DFT results

| Crystal | Case | Functional | Remark | Base-10 logarithm of the per-site net rate in s⁻¹ at 150 °C, assuming no competing reactions | Base-10 logarithm of the per-site net rate in s⁻¹ at 250 °C, assuming no competing reactions | Base-10 logarithm of the per-site net rate in s⁻¹ at 350 °C, assuming no competing reactions | Base-10 logarithm of the per-site net rate in s⁻¹ at 450 °C, assuming no competing reactions |
|---|---|---|---|---|---|---|---|
| methylated amorphous SiO2 with 2.8 × 10¹⁴ Si-CH3/cm² and 1.4 × 10¹⁴ OH/cm² (SiOCH model) | reaction O-H* + TiBr4 → O-TiBr3* + HBr, 10 Pa gas pressure, 1.45 nm² cell | transition-state theory on ωB97M-V//r²SCAN+rVV10 | r2SCAN+rVV10 missed its lab check on sticking probabilities; one patch of a glass that a learned potential made; the slab may have a lower form | -0.6 | -0.6 | -0.6 | -0.6 |